Calculated properties

We ran DFT (PBE) on Na5NiSO2 (P4/mmm) (+2% biaxial strain in the (100) plane, other dimensions held) and found that its density of states within about 0.2 eV of the Fermi level is 0.613 states/eV per atom, its spin polarisation near the Fermi level is -100 % and its largest spin moment on one atom is 0.764 μB. We ran WC on trigonal Pb3Ge2Si (No. 156) (at 1.5 GPa) and found that its density of states within about 0.2 eV of the Fermi level is 0.148 states/eV per atom. We ran PW91 on orthorhombic Zr2GaBi (No. 38) (+4.5% shear strain between [001] and [010]) and found that its density of states within about 0.2 eV of the Fermi level is 0.369 states/eV per atom and its mean Fermi velocity is 3.550 10⁵ m/s. When L10 NiCu (P4/mmm) (+1% uniaxial strain along [110], other dimensions held) is calculated with DFT (LDA) (remark: doubtful), the density of states within about 0.2 eV of the Fermi level is 1.109 states/eV per atom. We ran DFT (PBE) on a 2D slab of MoReTe4 and found that its density of states within about 0.2 eV of the Fermi level is 0.366 states/eV per atom. When trigonal NbTiSe3Te (No. 156) (-1.5% biaxial strain in the (0001) plane) is calculated with r2SCAN+rVV10 (remark: doubtful: the average over energy may be far from the value at the Fermi level itself, and can even change the other way), the density of states within about 0.2 eV of the Fermi level is 0.708 states/eV per atom. When 1T-CrS2 (+1.6% biaxial strain in the (0001) plane, other dimensions held) is calculated with rev-vdW-DF2, the density of states within about 0.2 eV of the Fermi level is 0.678 states/eV per atom, the mean Fermi velocity is 2.699 10⁵ m/s, the spin polarisation near the Fermi level is 84.56 %, the largest spin moment on one atom is 2.349 μB, the energy relative to the unstrained cell is 4.198 meV/atom and the mean in-plane stress, positive in tension is 2.664 GPa. When Pt2GeSi (Pmn21) (+1.2% shear strain between [001] and [100]) is calculated with optB88-vdW, the density of states within about 0.2 eV of the Fermi level is 0.236 states/eV per atom. We ran DFT (LDA) on Co2Ni2SiGe (P-6m2) and found that its density of states within about 0.2 eV of the Fermi level is 0.727 states/eV per atom and its largest spin moment on one atom is 0.000 μB. We ran DFT (PBEsol) on CrH2 (Fm-3m) (remark: not the ground state) and found that its density of states within about 0.2 eV of the Fermi level is 0.597 states/eV per atom, its mean Fermi velocity is 3.249 10⁵ m/s, its spin polarisation near the Fermi level is 17.12 % and its largest spin moment on one atom is 0.819 μB. We ran DFT (PBE) on tetragonal BaYCu2O5 (No. 123) (-0.75% biaxial strain in the (001) plane) and found that its density of states within about 0.2 eV of the Fermi level is 0.493 states/eV per atom and its mean in-plane stress, positive in tension is -2.412 GPa. When LaPt3B (P6/mmm) is calculated with DFT (r2SCAN), the density of states within about 0.2 eV of the Fermi level is 0.391 states/eV per atom. We ran rSCAN on monoclinic LaGaAl2Sb4 (No. 8) and found that its density of states within about 0.2 eV of the Fermi level is 0.062 states/eV per atom. We ran DFT (PBE) on monoclinic TiTa2W3 (No. 10) (+2.4% biaxial strain in the (100) plane, other dimensions held) and found that its density of states within about 0.2 eV of the Fermi level is 1.058 states/eV per atom, its energy relative to the unstrained cell is 28.81 meV/atom and its mean in-plane stress, positive in tension is 11.04 GPa. When monoclinic ordered Ta0.5Nb0.5C (No. 12) is calculated with DFT (PBE), the density of states within about 0.2 eV of the Fermi level is 0.357 states/eV per atom. We ran PBE+D4 on InGaSb2 (R-3m) and found that its density of states within about 0.2 eV of the Fermi level is 0.571 states/eV per atom and its mean Fermi velocity is 9.031 10⁵ m/s. When tetragonal ordered Nb0.5Ta0.5Ge (No. 123) is calculated with DFT (LDA), the density of states within about 0.2 eV of the Fermi level is 0.713 states/eV per atom, the mean Fermi velocity is 4.891 10⁵ m/s, the shear modulus (Hill average) is 65.16 GPa, the Young's modulus (Hill average) is 172.9 GPa, the elastic constant C11 is 253.7 GPa and the elastic constant C12 is 199.7 GPa. We ran DFT (PBEsol) on tetragonal Si (No. 139) and found that its density of states within about 0.2 eV of the Fermi level is 0.402 states/eV per atom, its mean Fermi velocity is 17.62 10⁵ m/s and its energy relative to the β-tin structure is 169.9 meV/atom. We ran PBE+D3(BJ) on monoclinic VPtTe4 (No. 10) (-3% biaxial strain in the (001) plane, other dimensions held) and found that its density of states within about 0.2 eV of the Fermi level is 0.522 states/eV per atom, its spin polarisation near the Fermi level is 39.28 %, its largest spin moment on one atom is 1.556 μB and its mean in-plane stress, positive in tension is -4.419 GPa. We ran BLYP on hexagonal WN (No. 186) and found that its density of states within about 0.2 eV of the Fermi level is 0.684 states/eV per atom and its mean Fermi velocity is 3.617 10⁵ m/s. When tetragonal ZrCrN2 (No. 123) (+2.25% biaxial strain in the (001) plane, other dimensions held) is calculated with DFT (r2SCAN), the density of states within about 0.2 eV of the Fermi level is 0.356 states/eV per atom, the mean Fermi velocity is 5.446 10⁵ m/s, the spin polarisation near the Fermi level is 49.04 %, the largest spin moment on one atom is 3.235 μB, the energy relative to the unstrained cell is 17.64 meV/atom and the mean in-plane stress, positive in tension is 10.91 GPa. We ran r2SCAN+rVV10 on rhombohedral PtTe (No. 166) (+2% biaxial strain in the (0001) plane) and found that its density of states within about 0.2 eV of the Fermi level is 0.460 states/eV per atom and its mean Fermi velocity is 8.516 10⁵ m/s. When CsCl-type NiSi is calculated with DFT (PBE), the density of states within about 0.2 eV of the Fermi level is 0.333 states/eV per atom, the mean Fermi velocity is 6.682 10⁵ m/s and the energy relative to the P213 structure is 122.4 meV/atom. When ζ′-Au5Sn (-4.5% uniaxial strain along [1-100]) is calculated with DFT (PBE), the density of states within about 0.2 eV of the Fermi level is 0.267 states/eV per atom, the energy relative to the unstrained cell is 8.948 meV/atom and the uniaxial stress, positive in tension is -3.913 GPa.